First-principles data

r²SCAN predicts that V5RuSi2 [P-4m2] has a room-temperature resistivity of 50.0 uOhm cm.
r²SCAN predicts that Dy3Ni6Al2 [Im-3m, No. 229] has a room-temperature resistivity of 70.0 uOhm cm.